{"formula": "NiAl2GeO6", "sg": "R3", "xc": "r2SCAN+U", "shear modulus [GPa]": 135, "Young's modulus [GPa]": 341}
{"formula": "orthorhombic BaAg", "sg": "Cmcm, #63", "xc": "r2SCAN+rVV10", "shear modulus [GPa]": 11, "Young's modulus [GPa]": 30}
{"formula": "monoclinic ZnRuP2O7", "sg": "P21/c, #14", "xc": "r2SCAN+rVV10", "shear modulus [GPa]": 63, "Young's modulus [GPa]": 166}
{"formula": "hexagonal Pt4Sn5", "sg": "P63/mmc, #194", "xc": "r2SCAN", "shear modulus [GPa]": 42, "Young's modulus [GPa]": 114}